DFT results

crystal & space group & method & formation energy per atom [eV atom⁻¹] & lab value \\
\hline
ferroelectric orthorhombic hafnium dioxide & - & HSE06 & -3.61 & HfO2 (monoclinic, P21/c): formation enthalpy = -1144.7 kJ/mol (298 K) \\
MnTi$_{3}$O$_{6}$ & P1 & r²SCAN+U & -2.98 & - \\
In$_{7}$AlAs$_{8}$ & F-43m & r²SCAN+rVV10 & -0.38 & - \\
Dy$_{3}$Ni$_{6}$Si$_{2}$ & Im-3m & r2SCAN & -0.67 & - \\
aluminum diboride & P6/mmm & r²SCAN+rVV10 & -0.05 & formation enthalpy = -16 kcal/mol (298 K) \\
CsAgGeF$_{6}$ & F-43m & HSE06 & -2.41 & - \\
Hf$_{5}$Zr$_{6}$N$_{15}$ & C2/m & r2SCAN & -1.74 & - \\
K$_{4}$MgCl$_{6}$ & R-3c & r²SCAN+rVV10 & -2.30 & - \\
Zr$_{2}$PTe$_{2}$ & R-3m & r²SCAN+rVV10 & -1.29 & - \\
CsRb$_{3}$Lu$_{4}$Hf$_{4}$O$_{16}$ & C2/m & r2SCAN & -3.27 & - \\
Si$_{6}$N$_{7}$ & P6/m & r2SCAN & -1.01 & - \\
Ta$_{2}$Te$_{3}$ & C2/m & optB86b-vdW & -0.34 & - \\